Simulation summary

- 3C-SiC [F-43m], Bi on C's site: DD-RSH-CAM (remark: this charge state isn't settled) closest bismuth–silicon distance, charge state +2 2.36 Å, bismuth displacement from the lattice site in the +2 charge state 0.04 Å, closest bismuth–silicon distance, charge state 0 2.36 Å, bismuth displacement from the lattice site in the 0 charge state 0.02 Å
- silicon, point defect Bi_{Si}: DD-RSH-CAM closest bismuth–silicon distance, charge state +1 2.59 Å, bismuth displacement from the lattice site in the +1 charge state 0.05 Å, closest bismuth–silicon distance, charge state 0 2.60 Å, bismuth displacement from the lattice site in the 0 charge state 0.05 Å